Computed values

* B1 C1 In2 Ni2 Rh4 (I4/mmm): r2SCAN ΔH_f -0.28 eV/atom
* Ir1 Nb1 Ti1 V1 (110) surface (F-43m), d_slab = 13.1 Å: PBEsol surface formation energy 2.67 J/m^2
* Ir3 Ni5 Si8 (Cm), Pd_{Ir} (6-fold site), 1 of 6 replaced: PBEsol electronic density of states near the Fermi level (within about 0.4 eV) 0.249 states/eV per atom
* Ti2Al5 (I4/mmm), neutral Al interstitial, 35-atom cell: LDA electronic density of states near the Fermi level (within about 0.4 eV) 0.661 states/eV per atom